Q: What does r²SCAN+rVV10 give for Ru(0001) surface alloy with 25 at.% Ti in the outermost layer (remark: the added element's arrangement is assumed)?
A: The d-band centre of top-layer Ti relative to the Fermi level is 0.99 eV.